Calculated properties

| Compound | System | Theory | Remark | Lowest-energy charge state throughout the 4H-SiC gap [e] |
|---|---|---|---|---|
| O-site vacancy near the SiO$_{2}$ (nitrided)/SiC (4H, polar faces) interface | interface 1: nitrided SiO$_{2}$/4H-SiC(0001), Si face, depth into amorphous SiO$_{2}$: 0.9 Å, site coordination: 2 Si | TASK | one site in one model; shallow levels aren't counted | 0.00 |